DFT results

HfNiAuAl [P-3m1], neutral Hf vacancy, 32-atom cell
functional: hybrid DFT (HSE06)
N(E) within ~0.4 eV of E_F: 0.312 states/eV per atom

CaAgZnSi2 [I-4m2, #119]
functional: vdW-DF3-opt2
N(E) within ~0.4 eV of E_F: 0.204 states/eV per atom